Relaxed structures from a DFT study of Ta(NtBu)(NEt2)3 adsorbed on hydroxylated rutile SnO2(110), with 4.7 terminal OH and 4.7 bridging OH per nm²

They can include metastable forms and reference structures, such as a clean host or a free molecule. Learned potentials proposed many of the starting structures, and made any amorphous part.

A slab (C16H71N4O144Sn64Ta), relaxed in r2SCAN+rVV10 with the first 120 atoms held:
300
Lattice="14.4465 0 0 -6.2327 11.8843 0 0 0 39" pbc="T T F"
H 0.838 0.036 5
H 3.671 1.522 5
H 6.503 3.007 5
H 9.336 4.493 5
H -2.278 5.978 5
H 0.554 7.464 5
H 3.387 8.949 5
H 6.22 10.435 5
O 3.061 0.913 5.441
O 5.893 2.398 5.441
O 8.726 3.884 5.441
O 11.559 5.369 5.441
O -0.056 6.855 5.441
O 2.777 8.341 5.441
O 5.61 9.826 5.441
O 8.442 11.312 5.441
H 6.735 0.909 5.69
H 9.567 2.395 5.69
H 12.4 3.88 5.69
H 0.786 5.366 5.69
H 3.618 6.851 5.69
H 6.451 8.337 5.69
H 9.283 9.822 5.69
H -2.331 11.308 5.69
O 7.166 0.102 6.104
O 9.998 1.588 6.104
O 12.831 3.073 6.104
O 1.217 4.559 6.104
O 4.049 6.045 6.104
O 6.882 7.53 6.104
O 9.714 9.016 6.104
O -1.9 10.501 6.104
O 12.438 0.378 7.237
O 0.824 1.863 7.237
O 3.657 3.349 7.237
O 6.489 4.834 7.237
O 9.322 6.32 7.237
O -2.292 7.805 7.237
O 0.54 9.291 7.237
O 3.373 10.776 7.237
Sn 2.862 1.425 7.388
Sn 5.695 2.911 7.388
Sn 8.527 4.396 7.388
Sn 11.36 5.882 7.388
Sn -0.254 7.367 7.388
Sn 2.579 8.853 7.388
Sn 5.411 10.338 7.388
Sn -6.203 11.824 7.388
Sn 8.659 0.7 7.462
Sn 11.492 2.186 7.462
Sn -0.122 3.671 7.462
Sn 2.71 5.157 7.462
Sn 5.543 6.643 7.462
Sn 8.376 8.128 7.462
Sn -3.239 9.614 7.462
Sn -0.406 11.099 7.462
O 4.888 1.021 7.633
O 7.72 2.507 7.633
O 10.553 3.992 7.633
O -1.061 5.478 7.633
O 1.771 6.963 7.633
O 4.604 8.449 7.633
O 7.436 9.934 7.633
O -4.178 11.42 7.633
O 10.134 1.334 8.742
O 12.967 2.819 8.742
O 1.353 4.305 8.742
O 4.185 5.79 8.742
O 7.018 7.276 8.742
O -4.596 8.761 8.742
O -1.764 10.247 8.742
O 1.069 11.732 8.742
O -0.041 0.077 9.446
O 2.792 1.563 9.446
O 5.624 3.049 9.446
O 8.457 4.534 9.446
O -3.157 6.02 9.446
O -0.325 7.505 9.446
O 2.508 8.991 9.446
O 5.34 10.476 9.446
O 5.207 0.401 10.71
Sn 1.419 0.737 10.744
O 8.039 1.887 10.71
Sn 4.252 2.223 10.744
O 10.872 3.372 10.71
Sn 7.084 3.708 10.744
O -0.742 4.858 10.71
Sn 9.917 5.194 10.744
O 2.09 6.343 10.71
Sn -1.697 6.679 10.744
O 4.923 7.829 10.71
Sn 1.135 8.165 10.744
O 7.755 9.314 10.71
Sn 3.968 9.65 10.744
O -3.859 10.8 10.71
Sn 6.8 11.136 10.744
Sn 10.062 1.473 10.799
Sn -1.552 2.958 10.799
Sn 1.28 4.444 10.799
Sn 4.113 5.929 10.799
Sn 6.946 7.415 10.799
Sn -4.668 8.9 10.799
Sn -1.836 10.386 10.799
Sn 0.997 11.871 10.799
O 12.08 1.068 10.854
O 0.466 2.554 10.854
O 3.299 4.039 10.854
O 6.131 5.525 10.854
O 8.964 7.01 10.854
O -2.65 8.496 10.854
O 0.182 9.981 10.854
O 3.015 11.467 10.854
O 2.861 1.431 12.051
O 5.694 2.916 12.051
O 8.526 4.402 12.051
O -3.088 5.887 12.051
O -0.255 7.373 12.051
O 2.577 8.858 12.051
O 5.41 10.344 12.051
O -6.204 11.829 12.051
O 7.189 0.065 12.846
O 10.021 1.55 12.846
O -1.591 3.036 12.846
O 1.24 4.521 12.847
O 4.073 6.007 12.847
O 6.905 7.492 12.847
O -4.709 8.977 12.846
O -1.876 10.463 12.846
O 12.418 0.427 14.042
O 0.804 1.912 14.045
O 3.635 3.397 14.043
O 6.468 4.883 14.045
O 9.301 6.369 14.043
O -2.313 7.854 14.045
O 0.519 9.338 14.043
O 3.352 10.825 14.044
Sn -0.011 0.022 14.097
Sn 2.822 1.507 14.096
Sn 5.653 2.993 14.096
Sn 8.487 4.478 14.096
Sn -3.128 5.964 14.097
Sn -0.295 7.449 14.097
Sn 2.537 8.935 14.096
Sn 5.371 10.421 14.095
Sn 8.631 0.757 14.153
O 4.845 1.093 14.19
Sn 11.465 2.243 14.151
O 7.676 2.579 14.188
Sn -0.15 3.728 14.154
O 10.51 4.064 14.187
Sn 2.683 5.214 14.152
O -1.105 5.55 14.191
Sn 5.515 6.7 14.154
O 1.728 7.035 14.19
Sn 8.347 8.185 14.152
O 4.56 8.521 14.19
Sn -3.267 9.67 14.152
O 7.394 10.007 14.189
Sn -0.433 11.156 14.151
O -4.221 11.492 14.189
O 10.094 1.415 15.449
O -1.522 2.9 15.453
O 1.311 4.388 15.454
O 4.142 5.872 15.453
O 6.976 7.359 15.453
O -4.638 8.842 15.451
O -1.804 10.329 15.451
O 1.028 11.808 15.451
O 5.303 10.557 16.15
O -0.083 0.161 16.156
O 2.752 1.643 16.155
O 5.579 3.133 16.154
O 8.417 4.618 16.152
O 11.245 6.101 16.156
O -0.365 7.585 16.157
O 2.464 9.07 16.154
O 7.992 1.954 17.247
O 5.17 0.47 17.273
O 10.83 3.443 17.261
O -0.786 4.926 17.271
O 2.048 6.412 17.274
O 4.881 7.895 17.266
O 7.715 9.384 17.271
O -3.904 10.869 17.259
Sn 1.393 0.792 17.435
Sn 4.225 2.276 17.433
Sn 7.06 3.762 17.428
Sn 9.888 5.248 17.438
Sn -1.726 6.733 17.433
Sn 1.108 8.218 17.436
Sn 3.944 9.704 17.424
Sn 6.775 11.192 17.433
Sn 7.193 0.062 17.509
Sn 10.017 1.555 17.503
Sn 12.852 3.035 17.511
Sn 1.24 4.521 17.511
Sn 4.074 6.006 17.509
Sn 6.906 7.493 17.511
Sn -4.708 8.98 17.507
Sn -1.876 10.466 17.504
O 12.055 1.113 17.669
O 0.445 2.599 17.663
O 3.279 4.084 17.667
O 6.111 5.569 17.663
O 8.944 7.057 17.666
O -2.67 8.542 17.661
O 0.162 10.025 17.673
O 3.001 11.512 17.659
O 2.887 1.391 18.795
O 5.725 2.871 18.788
O 8.547 4.36 18.792
O -3.063 5.845 18.798
O -0.236 7.332 18.796
O 2.611 8.815 18.789
O 5.438 10.298 18.78
O -6.179 11.789 18.796
H 3.319 0.578 19.2
H 6.153 2.062 19.2
H 8.982 3.539 19.193
H -2.633 5.036 19.208
H 0.194 6.523 19.208
H 3.045 8.008 19.201
H 5.866 9.495 19.205
H -5.747 10.982 19.207
O 9.792 2.099 19.439
O -2.101 10.973 19.448
O 7.043 0.595 19.454
O -1.79 3.541 19.462
O 1.042 5.032 19.463
O 3.878 6.516 19.463
O 6.705 8.002 19.463
O -4.896 9.492 19.461
H 9.197 1.487 19.9
H 12.052 2.925 19.902
H 0.425 4.425 19.898
H 3.26 5.911 19.898
H 6.076 7.406 19.895
H 8.943 8.882 19.902
H -2.74 10.376 19.866
H 0.312 11.837 19.978
H 11.033 0.251 20.617
H -0.034 9.46 20.728
H 7.281 2.827 21.04
H 1.471 7.464 21.012
H 4.087 9.732 21.041
H 1.645 9.89 21.011
H 4.9 1.098 21.179
H 4.991 2.865 21.267
H 12.55 0.052 21.502
C 0.766 9.452 21.484
C 11.488 0.295 21.605
H -2.028 9.161 21.714
C 4.765 1.962 21.835
H 5.676 9.489 21.795
H 8.757 2.517 21.943
C 1.071 8.008 21.871
H 11.397 1.315 21.985
C 4.638 9.78 21.982
H 3.713 2.008 22.125
C 7.701 2.771 22.053
H 8.134 4.876 22.146
H -2.261 10.873 22.095
H 0.181 7.471 22.206
C -2.075 9.888 22.528
N 0.409 10.306 22.614
C 4.564 11.2 22.561
C 7.571 4.136 22.717
H 1.816 7.974 22.669
H 4.196 9.061 22.675
N 3.183 11.568 22.729
N 7.079 1.685 22.799
H 6.534 4.475 22.755
C 5.649 1.84 23.07
H -2.921 9.618 23.163
C -0.789 9.893 23.345
Ta 1.527 11.796 23.359
H 5.317 0.965 23.651
H 5.481 2.701 23.731
H 7.963 4.112 23.737
H -0.635 8.895 23.781
H 6.338 10.997 23.808
C 5.278 11.242 23.919
H -0.911 10.564 24.204
H 11.426 0.355 24.355
H 2.769 9.449 24.538
H 4.829 10.526 24.61
H 1.284 8.981 25.373
N 1.508 11.731 25.373
C 2.286 9.388 25.517
H 6.59 1.583 25.556
H 8.978 2.284 25.736
H 2.861 8.689 26.128
C 7.294 0.998 26.153
C 2.226 10.753 26.181
H 3.248 11.095 26.4
C 8.429 1.914 26.605
H 6.739 0.639 27.033
H 8.035 2.771 27.157
H 1.717 10.66 27.151
H 9.132 1.392 27.255

A slab (C16H71N4O144Sn64Ta), relaxed in r2SCAN+rVV10 with the first 120 atoms held:
300
Lattice="14.4465 0 0 -6.2327 11.8843 0 0 0 39" pbc="T T F"
H 0.838 0.036 5
H 3.671 1.522 5
H 6.503 3.007 5
H 9.336 4.493 5
H -2.278 5.978 5
H 0.554 7.464 5
H 3.387 8.949 5
H 6.22 10.435 5
O 3.061 0.913 5.441
O 5.893 2.398 5.441
O 8.726 3.884 5.441
O 11.559 5.369 5.441
O -0.056 6.855 5.441
O 2.777 8.341 5.441
O 5.61 9.826 5.441
O 8.442 11.312 5.441
H 6.735 0.909 5.69
H 9.567 2.395 5.69
H 12.4 3.88 5.69
H 0.786 5.366 5.69
H 3.618 6.851 5.69
H 6.451 8.337 5.69
H 9.283 9.822 5.69
H -2.331 11.308 5.69
O 7.166 0.102 6.104
O 9.998 1.588 6.104
O 12.831 3.073 6.104
O 1.217 4.559 6.104
O 4.049 6.045 6.104
O 6.882 7.53 6.104
O 9.714 9.016 6.104
O -1.9 10.501 6.104
O 12.438 0.378 7.237
O 0.824 1.863 7.237
O 3.657 3.349 7.237
O 6.489 4.834 7.237
O 9.322 6.32 7.237
O -2.292 7.805 7.237
O 0.54 9.291 7.237
O 3.373 10.776 7.237
Sn 2.862 1.425 7.388
Sn 5.695 2.911 7.388
Sn 8.527 4.396 7.388
Sn 11.36 5.882 7.388
Sn -0.254 7.367 7.388
Sn 2.579 8.853 7.388
Sn 5.411 10.338 7.388
Sn -6.203 11.824 7.388
Sn 8.659 0.7 7.462
Sn 11.492 2.186 7.462
Sn -0.122 3.671 7.462
Sn 2.71 5.157 7.462
Sn 5.543 6.643 7.462
Sn 8.376 8.128 7.462
Sn -3.239 9.614 7.462
Sn -0.406 11.099 7.462
O 4.888 1.021 7.633
O 7.72 2.507 7.633
O 10.553 3.992 7.633
O -1.061 5.478 7.633
O 1.771 6.963 7.633
O 4.604 8.449 7.633
O 7.436 9.934 7.633
O -4.178 11.42 7.633
O 10.134 1.334 8.742
O 12.967 2.819 8.742
O 1.353 4.305 8.742
O 4.185 5.79 8.742
O 7.018 7.276 8.742
O -4.596 8.761 8.742
O -1.764 10.247 8.742
O 1.069 11.732 8.742
O -0.041 0.077 9.446
O 2.792 1.563 9.446
O 5.624 3.049 9.446
O 8.457 4.534 9.446
O -3.157 6.02 9.446
O -0.325 7.505 9.446
O 2.508 8.991 9.446
O 5.34 10.476 9.446
O 5.207 0.401 10.71
Sn 1.419 0.737 10.744
O 8.039 1.887 10.71
Sn 4.252 2.223 10.744
O 10.872 3.372 10.71
Sn 7.084 3.708 10.744
O -0.742 4.858 10.71
Sn 9.917 5.194 10.744
O 2.09 6.343 10.71
Sn -1.697 6.679 10.744
O 4.923 7.829 10.71
Sn 1.135 8.165 10.744
O 7.755 9.314 10.71
Sn 3.968 9.65 10.744
O -3.859 10.8 10.71
Sn 6.8 11.136 10.744
Sn 10.062 1.473 10.799
Sn -1.552 2.958 10.799
Sn 1.28 4.444 10.799
Sn 4.113 5.929 10.799
Sn 6.946 7.415 10.799
Sn -4.668 8.9 10.799
Sn -1.836 10.386 10.799
Sn 0.997 11.871 10.799
O 12.08 1.068 10.854
O 0.466 2.554 10.854
O 3.299 4.039 10.854
O 6.131 5.525 10.854
O 8.964 7.01 10.854
O -2.65 8.496 10.854
O 0.182 9.981 10.854
O 3.015 11.467 10.854
O 2.861 1.431 12.051
O 5.694 2.916 12.051
O 8.526 4.402 12.051
O -3.088 5.887 12.051
O -0.255 7.373 12.051
O 2.577 8.858 12.051
O 5.41 10.344 12.051
O -6.204 11.829 12.051
O 12.85 3.031 12.845
O 1.236 4.525 12.842
O 4.068 6.013 12.843
O 6.905 7.499 12.842
O 9.737 8.976 12.842
O -1.865 10.46 12.846
O 7.197 0.055 12.852
O 10.022 1.54 12.852
O 12.417 0.427 14.048
O 3.632 3.399 14.028
O 6.468 4.887 14.023
O -2.316 7.854 14.041
O 3.353 10.823 14.049
Sn -0.009 0.026 14.094
Sn 2.83 1.509 14.106
O 0.809 1.914 14.053
Sn 5.655 2.991 14.095
Sn -0.153 3.728 14.145
Sn 8.478 4.472 14.107
Sn 2.683 5.212 14.149
Sn 11.314 5.963 14.092
O 9.295 6.364 14.056
Sn 5.516 6.698 14.146
Sn -0.297 7.448 14.092
Sn 8.348 8.187 14.149
Sn 2.539 8.933 14.095
O 0.521 9.339 14.052
Sn -3.264 9.673 14.139
Sn 5.371 10.421 14.094
Sn 8.626 0.752 14.169
O 4.847 1.087 14.173
Sn 11.456 2.241 14.155
O 7.681 2.573 14.174
O 10.504 4.063 14.191
O -1.111 5.549 14.183
O 1.726 7.036 14.189
O 4.562 8.522 14.188
O 7.395 10.011 14.189
Sn -0.421 11.161 14.165
O -4.219 11.494 14.188
O 12.923 2.897 15.447
O 1.301 4.394 15.441
O 4.142 5.877 15.446
O 6.973 7.368 15.443
O -4.634 8.849 15.444
O -1.809 10.335 15.442
O 10.083 1.416 15.467
O 1.027 11.827 15.491
O -0.072 0.163 16.15
O 5.598 3.111 16.119
O 11.239 6.099 16.146
O -0.374 7.578 16.146
O 2.795 1.638 16.17
O 8.385 4.568 16.171
O 2.47 9.076 16.151
O 5.3 10.564 16.151
O 10.828 3.438 17.249
O 5.189 0.455 17.338
O -0.79 4.925 17.259
O 2.048 6.419 17.267
O 4.876 7.899 17.272
O 7.72 9.386 17.261
O -3.897 10.869 17.271
Sn 1.408 0.804 17.42
O 7.998 1.923 17.396
Sn 9.872 5.24 17.409
Sn -1.734 6.727 17.423
Sn 1.107 8.211 17.414
Sn 3.947 9.701 17.423
Sn 6.786 11.193 17.422
Sn 10.026 1.55 17.524
Sn 4.268 2.303 17.481
Sn 12.853 3.035 17.5
Sn 7.008 3.739 17.496
Sn 1.234 4.528 17.495
Sn 4.08 5.995 17.505
Sn 6.907 7.498 17.495
Sn -4.705 8.978 17.501
Sn -1.874 10.457 17.48
Sn 7.189 0.058 17.593
O 3.245 4.1 17.636
O 8.943 7.059 17.645
O 0.159 10.004 17.64
O 12.063 1.107 17.666
O 0.444 2.603 17.653
O 6.116 5.603 17.652
O -2.669 8.539 17.659
O 3.003 11.506 17.717
O 2.871 1.388 18.803
O 5.663 2.953 18.755
O 8.566 4.385 18.797
O 11.372 5.841 18.78
O -0.236 7.316 18.779
O 2.609 8.803 18.787
O 5.463 10.282 18.777
O -6.17 11.793 18.785
H 3.295 0.567 19.178
H 9.019 3.586 19.193
H -2.639 5.033 19.184
H 0.194 6.501 19.184
H 3.042 7.986 19.182
H 5.9 9.468 19.179
H -5.738 10.987 19.194
O -2.058 10.943 19.445
O 9.932 2.147 19.466
O -1.8 3.535 19.452
O 1.026 5.032 19.457
O 3.862 6.506 19.465
O 6.71 8.006 19.458
O -4.899 9.474 19.458
O 6.943 0.095 19.675
H 11.973 2.951 19.834
H -0.162 11.54 19.753
H 0.395 4.429 19.877
H 3.216 5.909 19.87
H 6.079 7.402 19.875
H 8.918 8.871 19.879
H -2.641 10.314 19.892
H 9.537 1.521 20.096
H 2.85 10.872 20.288
H 6.023 2.136 20.378
H -0.441 9.191 20.489
H 1.207 9.741 20.544
H 4.404 11.635 20.47
H 6.728 4.178 20.728
H 8.07 3.063 20.948
C 3.576 11.196 21.034
H 3.91 0.907 21.093
H 1.278 7.437 21.127
H 4.338 9.179 21.121
C 0.388 9.397 21.173
H 4.463 3.424 21.333
N 6.2 2.258 21.391
C 7.143 3.42 21.399
H 11.923 0.958 21.707
H 11.01 2.473 21.745
H -2.166 8.758 21.815
C 4.088 9.988 21.811
N 9.17 0.338 21.873
C 0.809 8.1 21.857
C 3.949 1.445 22.04
C 4.883 2.633 21.965
H -2.788 10.406 21.997
Ta 7.182 0.355 22.084
N 0.025 10.478 22.102
C 11.305 1.603 22.335
H 2.937 1.771 22.282
H -0.037 7.561 22.287
H 4.986 10.218 22.387
C -2.285 9.588 22.515
H 3.322 9.623 22.499
H 8.243 4.747 22.645
H 1.532 8.289 22.654
H 4.275 0.745 22.812
C 7.438 4.019 22.757
C 10.078 0.89 22.891
H 5.048 3.037 22.962
C -0.955 10.051 23.101
H 11.925 1.95 23.164
H 6.58 4.545 23.177
H -2.942 9.247 23.318
H 9.507 1.594 23.489
H 7.757 3.255 23.463
H 10.397 0.088 23.57
H -0.533 9.248 23.721
N 7.043 0.759 23.814
H -1.137 10.891 23.768
H 4.784 1.361 25.107
H 5.794 2.819 25.11
C 6.916 0.963 25.234
H 8.334 2.626 25.33
C 5.679 1.819 25.532
H 1.36 10.826 25.634
H 9.046 1.039 25.664
H -0.398 11.005 25.693
C 8.161 1.66 25.806
C 0.546 11.487 25.939
H 5.535 1.92 26.611
H 8.03 1.832 26.877
H 0.59 11.62 27.022
